amorphous In-Ga-Zn-O (In:Ga:Zn = 2:1:1), O atom (bonded to 1 In, 1 Ga and 1 Zn at 1.87 to 2.10 Å), defect-free, melt-quenched sample 2 by r²SCAN (remark: such values missed their lab check; a learned potential made the glass) -> electric quadrupole coupling constant C_Q of the O-17 nucleus 4.68 MHz, asymmetry parameter η of the electric field gradient tensor 0.68
dissociation of SiHN(C(CH3)(NCH3))(CH3)* into Me-amd* and SiH* on the Si-terminated (011) surface of MnP-type RhSi (axes b < a < c), Me-amd: N,N'-dimethylacetamidinate by RPBE//rev-vdW-DF2 (remark: not checked against measurements) -> reaction energy relative to isolated adsorbed species, without coadsorbate interactions 0.12 eV
solid Zr(C12H22N2Si2)2, molecular crystal, space group C2/c, 2 formula units per primitive cell by rev-vdW-DF2 -> mean distance between bonded zirconium and nitrogen atoms 2.087 angstrom, mean distance between bonded zirconium and carbon atoms 2.917 angstrom, nearest C–H distance between neighboring molecules 2.59 angstrom, shortest intermolecular H···H distance 2.31 angstrom, shortest intermolecular C···C distance 3.53 angstrom
isolated slab with 6 metal-atom layers built from bulk ferroelectric Pca21 HfO2 in the (100) orientation, polar axis c, 1×2 cell, bare, doped with 1 La for Hf and 1 interstitial H per 51 Å² cell, dopants in the second cation layer by r2SCAN+rVV10 (remark: not checked against measurements; includes a lasting rearrangement of the host; includes a move of the H to the surface) -> average ECN of La 5.6, average La–ligand distance in the first coordination shell 2.381 angstrom, avg. La partial charge (Bader) 2.15 e, shortest La–H distance 2.97 angstrom, mean per-bond change in bond vector at large distances from the dopants 0.03 angstrom
transition state in the aqueous oxidation of the Ge-H bond of Ge(SiH3)(OH)2-H (a cluster model of SiGe) by H2O2, 3 further explicit waters, etchant at 1 mol/L, one-step oxidation; at this point: Ge-O forms, H-O forms, Ge-H breaks, O-O breaks and 4 H transfers by ωB97M-V/SMD//B3LYP-D4 (remark: probably too high, as this functional overestimates saddles with a long O-O bond) -> Ge–H(leaving group) Wiberg bond index 0.56, IAO net charge q(Ge) of the central atom 1.03 e, intrinsic atomic orbital (IAO) charge of the departing hydrogen 0.02 e, Wiberg bond index of the forming Ge–O bond 0.11
transition state for the gas-phase reaction of HfCl4 with Si(OCH3)(OSiH3)3 to give Hf(OSi(OSiH3)3)Cl3 and CH3Cl, singlet path; second reactant: a molecular model of a methoxy group; surface modeled: silica by ωB97X-D3(BJ) (remark: another of the model's groups binds in the highest saddle, which may lie too low) -> absolute frequency of the imaginary mode 579 1/cm, Hf–O bond length (additional bond between the reactants) 2.32 angstrom, bond order (Mayer) of the additional Hf···O bonding interaction between the reactants 0.29, Hirshfeld group charge Q of the atoms originating from the first reactant -0.22 e
ZrCpCl2 adsorbed on Si-terminated ZrSi2(021) (axes c < a < b) by optB88-vdW//rev-vdW-DF2 (remark: the same calculation in rev-vdW-DF2 missed its lab check) -> energy of formation from Zr(s), CH4(g), HCl(g) and H2(g) -0.70 eV
F dopant at the O site of amorphous Ga-Zn-O with cation ratio Ga:Zn = 1:2, O site with Zn nearest neighbors at 1.95, 1.97, 2.00 and 2.02 Å before doping, EC − EF = 0, energies referred to ½F2 and ½O2 by HSE (remark: a learned potential made the glass; not checked against measurements; one site in one model) -> energy required to form the defect in charge state +1 -0.67 eV
BuPO3H2 adsorbed on amorphous Al2O3 with 7.2 OH per nm², molecular adsorbate, areal density 0.45 nm⁻² by r2SCAN+rVV10 (remark: one small patch, and a learned potential made the glass; the surface is metastable, as it has a lower form) -> deformation energy of the surface 1.14 eV, adsorbate distortion energy 0.68 eV, interaction term of the adsorption energy, with adsorbate and surface in their deformed geometries -4.43 eV, nonlocal vdW term of the adsorption energy -0.52 eV
the reaction Ru(acac)2(CO)2* → Ru(acac)2(CO)* + CO* on Ru(0001) precovered with 1.3 acac per nm², 1.59 nm² cell, acac: acetylacetonate by harmonic transition-state theory on RPBE//rev-vdW-DF2 (remark: any barrier to entering the layer is left out; may be too fast, as any rise to the separated fragments isn't counted) -> log10 of the reactive sticking coefficient at 300 °C, neglecting site blocking by the layer -20.0
gas-phase EI fragmentation pathway SiHFI + e⁻ → SiHF + I⁺ + 2e⁻ by PBE0-D3(BJ)//ωB97X-D3(BJ) (remark: not checked against measurements) -> Eth (thermochemical, 0 K) 12.51 eV
reactant complex (RC) for the ligand-exchange reaction SiCl(CH3)3 + Al(CH3)3 → Si(CH3)4 + Al(CH3)2Cl in the gas phase, S = 0 by ωB97X-D3(BJ) -> distance between the Al and Cl atoms that become bonded in the reaction 2.57 angstrom, Al-Cl Mayer bond order (bond formed by the reaction) 0.30